CdSb<sub>2</sub> in I4<sub>1</sub>22, No. 98 by PBEsol → volume 30.6 Å³/atom